Calculated properties

* Ce4AmO9 (Imm2): r²SCAN+U n(Ce 5d) per atom summed over filled states 1.3, EF-referenced center of mass of the occupied Ce 5d partial DOS -4.65 eV, n(Ce 4f) per atom summed over filled states 0.9, EF-referenced center of mass of the occupied Ce 4f partial DOS -2.36 eV, n(Am 6d) per atom summed over filled states 1.2, EF-referenced center of mass of the occupied Am 6d partial DOS -4.37 eV
* Pd4Au3In (I4/mmm): DFT (r2SCAN) n(Pd 4d) per atom summed over filled states 9.4, EF-referenced center of mass of the occupied Pd 4d partial DOS -2.40 eV, n(Au 5d) per atom summed over filled states 9.7, EF-referenced center of mass of the occupied Au 5d partial DOS -4.07 eV, n(In 5s) per atom summed over filled states 1.2, EF-referenced center of mass of the occupied In 5s partial DOS -6.14 eV
* C13H14N2O6S (P-1): r²SCAN+rVV10 n(C 2p) per atom summed over filled states 2.7, DOS-weighted average of E − E_VBM over occupied C 2p states -4.96 eV, n(H 1s) per atom summed over filled states 0.6, DOS-weighted average of E − E_VBM over occupied H 1s states -6.81 eV, n(O 2p) per atom summed over filled states 4.8, DOS-weighted average of E − E_VBM over occupied O 2p states -3.48 eV
* Zn2CrF6 (P21/c): r²SCAN+U n(Zn 3d) per atom summed over filled states 10, DOS-weighted average of E − E_VBM over occupied Zn 3d states -6.66 eV, n(Cr 3d) per atom summed over filled states 4.3, DOS-weighted average of E − E_VBM over occupied Cr 3d states -1.80 eV, n(F 2p) per atom summed over filled states 5.7, DOS-weighted average of E − E_VBM over occupied F 2p states -6.43 eV
* CsAgFe2Br8 (P-3): r²SCAN+U+rVV10 n(Br 4p) per atom summed over filled states 5.5, DOS-weighted average of E − E_VBM over occupied Br 4p states -1.98 eV
* CsKCaCl4 (I4mm): r²SCAN+rVV10 n(Cs 5p) per atom summed over filled states 6.0, DOS-weighted average of E − E_VBM over occupied Cs 5p states -5.90 eV, n(K 3p) per atom summed over filled states 6.0, DOS-weighted average of E − E_VBM over occupied K 3p states -11.67 eV, n(Cl 3p) per atom summed over filled states 5.8, DOS-weighted average of E − E_VBM over occupied Cl 3p states -0.92 eV
* EuY2F8 (Cm): DFT (r2SCAN) n(Eu 5d) per atom summed over filled states 0.6, DOS-weighted average of E − E_VBM over occupied Eu 5d states -8.26 eV, n(Eu 4f) per atom summed over filled states 7.0, DOS-weighted average of E − E_VBM over occupied Eu 4f states -0.05 eV, n(Y 4d) per atom summed over filled states 0.9, DOS-weighted average of E − E_VBM over occupied Y 4d states -8.58 eV
* La3RhNTe (P21/m): r²SCAN+rVV10 n(N 2p) per atom summed over filled states 3.8, EF-referenced center of mass of the occupied N 2p partial DOS -2.57 eV, n(Te 5s) per atom summed over filled states 1.7, EF-referenced center of mass of the occupied Te 5s partial DOS -11.46 eV, n(Te 5p) per atom summed over filled states 4.6, EF-referenced center of mass of the occupied Te 5p partial DOS -3.16 eV
* NaAg2US4 (I-4m2): DFT (r2SCAN) n(Ag 4d) per atom summed over filled states 9.8, EF-referenced center of mass of the occupied Ag 4d partial DOS -3.90 eV, n(U 6d) per atom summed over filled states 2.6, n(U 5f) per atom summed over filled states 2.9, EF-referenced center of mass of the occupied U 5f partial DOS -1.63 eV, n(S 3p) per atom summed over filled states 4.7
* ScPdAs (Pnma): DFT (r2SCAN) n(Sc 3d) per atom summed over filled states 1.9, EF-referenced center of mass of the occupied Sc 3d partial DOS -2.80 eV, n(Pd 4d) per atom summed over filled states 9.2, EF-referenced center of mass of the occupied Pd 4d partial DOS -3.73 eV, n(As 4s) per atom summed over filled states 1.5, EF-referenced center of mass of the occupied As 4s partial DOS -12.23 eV
* BaAg(SeO3)2 (C2/c): DFT (r2SCAN) n(Ag 4d) per atom summed over filled states 9.4, DOS-weighted average of E − E_VBM over occupied Ag 4d states -3.41 eV, n(Ba 5p) per atom summed over filled states 6.0, DOS-weighted average of E − E_VBM over occupied Ba 5p states -10.89 eV, n(Se 4p) per atom summed over filled states 2.1, DOS-weighted average of E − E_VBM over occupied Se 4p states -5.23 eV
* Rb3PuBr7 (Cm): r²SCAN+U n(Rb 4p) per atom summed over filled states 6.0, DOS-weighted average of E − E_VBM over occupied Rb 4p states -9.68 eV, n(Pu 6d) per atom summed over filled states 2.3, n(Pu 5f) per atom summed over filled states 4.9, DOS-weighted average of E − E_VBM over occupied Pu 5f states -2.07 eV, n(Br 4p) per atom summed over filled states 5.5
* SrMgAg4Al2 (R-3m): DFT (r2SCAN) n(Ag 4d) per atom summed over filled states 9.8, EF-referenced center of mass of the occupied Ag 4d partial DOS -5.48 eV, n(Al 3p) per atom summed over filled states 3.0, EF-referenced center of mass of the occupied Al 3p partial DOS -2.67 eV
* Ca2Ir2Sn2B (C2/m): DFT (r2SCAN) n(B 2p) per atom summed over filled states 2.5, EF-referenced center of mass of the occupied B 2p partial DOS -3.69 eV
* Ra2GeF8 (C2/m): DFT (r2SCAN) n(Ge 4s) per atom summed over filled states 0.5, DOS-weighted average of E − E_VBM over occupied Ge 4s states -6.88 eV, n(Ge 4p) per atom summed over filled states 0.7, DOS-weighted average of E − E_VBM over occupied Ge 4p states -4.08 eV, n(F 2p) per atom summed over filled states 5.7, DOS-weighted average of E − E_VBM over occupied F 2p states -1.63 eV
* La3Te5 (P63/mcm): r²SCAN+rVV10 n(La 5d) per atom summed over filled states 1.9, n(La 4f) per atom summed over filled states 0.2, EF-referenced center of mass of the occupied La 4f partial DOS -2.10 eV, n(Te 5s) per atom summed over filled states 1.7, EF-referenced center of mass of the occupied Te 5s partial DOS -11.25 eV, n(Te 5p) per atom summed over filled states 4.4
* ordered In2Se2.5S0.5 (C2/m): r²SCAN+rVV10 n(In 5s) per atom summed over filled states 1.0, EF-referenced center of mass of the occupied In 5s partial DOS -5.89 eV, n(In 5p) per atom summed over filled states 1.6, n(Se 4p) per atom summed over filled states 4.5, EF-referenced center of mass of the occupied Se 4p partial DOS -2.26 eV, n(S 3p) per atom summed over filled states 4.7
* Rb2UOS3 (Immm): r²SCAN+rVV10 n(O 2p) per atom summed over filled states 4.4, DOS-weighted average of E − E_VBM over occupied O 2p states -3.80 eV, n(S 3p) per atom summed over filled states 4.6, DOS-weighted average of E − E_VBM over occupied S 3p states -1.34 eV
* silica (SiO2) (Cmcm): DFT (r2SCAN) n(Si 3p) per atom summed over filled states 0.9, DOS-weighted average of E − E_VBM over occupied Si 3p states -4.81 eV, n(O 2p) per atom summed over filled states 5.2, DOS-weighted average of E − E_VBM over occupied O 2p states -2.91 eV
* Ti2Pt8Ge (Immm): DFT (r2SCAN) n(Ti 3d) per atom summed over filled states 2.7, EF-referenced center of mass of the occupied Ti 3d partial DOS -2.83 eV, n(Pt 5d) per atom summed over filled states 9.0, EF-referenced center of mass of the occupied Pt 5d partial DOS -3.65 eV, n(Ge 4s) per atom summed over filled states 1.4, EF-referenced center of mass of the occupied Ge 4s partial DOS -10.32 eV
* Ca2CuScO3Se (P4/nmm): DFT (r2SCAN) n(Se 4p) per atom summed over filled states 5.1, DOS-weighted average of E − E_VBM over occupied Se 4p states -3.67 eV
* KLi2VS4 (Ama2): r²SCAN+rVV10 n(K 3p) per atom summed over filled states 6.0, DOS-weighted average of E − E_VBM over occupied K 3p states -13.22 eV, n(V 3d) per atom summed over filled states 3.8, DOS-weighted average of E − E_VBM over occupied V 3d states -2.48 eV, n(S 3p) per atom summed over filled states 4.8, DOS-weighted average of E − E_VBM over occupied S 3p states -1.97 eV
* MnPd8Bi2 (Immm): DFT (r2SCAN) n(Mn 3d) per atom summed over filled states 5.4, EF-referenced center of mass of the occupied Mn 3d partial DOS -3.07 eV, n(Pd 4d) per atom summed over filled states 9.4, EF-referenced center of mass of the occupied Pd 4d partial DOS -2.72 eV, n(Bi 6s) per atom summed over filled states 1.7, EF-referenced center of mass of the occupied Bi 6s partial DOS -11.40 eV
* Ba8Pd3P (R-3m): r²SCAN+rVV10 n(Ba 5p) per atom summed over filled states 6.0, EF-referenced center of mass of the occupied Ba 5p partial DOS -14.30 eV, n(Pd 4d) per atom summed over filled states 9.7, EF-referenced center of mass of the occupied Pd 4d partial DOS -2.98 eV, n(P 3p) per atom summed over filled states 5.0, EF-referenced center of mass of the occupied P 3p partial DOS -2.03 eV